DFT results

With r2SCAN+rVV10, we obtain for C12H13BN8 [P2_1] a shortest H–N distance of 1.07 Å, a shortest C–H distance of 1.08 Å, a shortest C–N distance of 1.32 Å and a shortest B–N distance of 1.53 Å.

With r2SCAN+rVV10, we obtain for La6Sb2As3Te [C2/m] a Te 5s PDOS at EF (states/eV/Te atom) of 0.001 and a Te 5p PDOS at EF (states/eV/Te atom) of 0.042.

Calculations on β-Cu5O8Se2Cl2 with r2SCAN+U yield a per-atom electron population of the occupied Cu(3d) states of 9.2, a copper 3d band centre (filled states only, valence band top at zero) of -3.45 eV, a per-atom electron population of the occupied Se(4p) states of 2.1, a selenium 4p band centre (filled states only, valence band top at zero) of -5.35 eV, a per-atom electron population of the occupied Cl(3p) states of 5.6 and a chlorine 3p band centre (filled states only, valence band top at zero) of -2.24 eV.

Calculations on Ca2PtN2 [I4/mmm] with r2SCAN yield an incompressibility of 94 GPa.

Calculations on TiNp3K2O12 [R-3m] with r2SCAN yield a shortest Ti–O distance of 1.95 Å, a shortest Np–O distance of 1.97 Å and a shortest K–O distance of 3.20 Å.

With r2SCAN, we obtain for Sc2HfGa [P4/mmm] a real part of the dielectric function at 633 nm of -3.0 and an imaginary part of the dielectric constant at a wavelength of 633 nm of 18.

Calculations on WNa2Te4O12 [C2/c] with r2SCAN yield an electric field gradient Vzz at Na of 1.00 ×10²¹ V/m², an EFG asymmetry (Na) of 0.67, a modulus of the sodium nuclear quadrupole coupling e²Qq/h of 2.52 MHz, a highest Na NQR frequency of 1.35 MHz, an electric field gradient Vzz at W of -9.77 ×10²¹ V/m² and an EFG asymmetry (W) of 0.60.

With r2SCAN, we obtain for Cr3N [C2221] an electric field gradient Vzz at N of -1.08 ×10²¹ V/m², an EFG asymmetry (N) of 0.24, a modulus of the nitrogen nuclear quadrupole coupling e²Qq/h of 0.532 MHz and a highest N NQR frequency of 0.430 MHz.